First-principles data

With r²SCAN, with the LDA for the positron, we obtain for Cs2CeCuF6 in Fm-3m a positron lifetime in the perfect crystal of 180 ps.